As measured, Fe3Pt (Pm-3m) has a = 3.727 Å (Cu3Au type (L1_2)). According to RPBE, L12 Fe3Pt (Pm-3m) has a cell length a of 3.775 angstrom.
In the lab, HgSe (F-43m) shows a zone-centre TO phonon of 130 cm⁻¹ (zinc blende, 298 K, resonance Raman scattering). At the OFR2 level, tiemannite (mercury selenide) shows a transverse optical phonon frequency at the Γ point of 121 cm⁻¹.